crystal, space group, case, functional, remark, migration barrier for diffusion along [001] (without zero-point energy) [eV], migration barrier for diffusion along [001] (with zero-point energy from r2SCAN) [eV]
TaSi2, P6_222, "S diffusing interstitially, stable configuration: substitutional S on the Si sublattice plus the ejected Si atom", PBEsol on rescaled r2SCAN geometries, not checked against measurements; reaching this path from the most stable site may cost more, 0.66, 0.64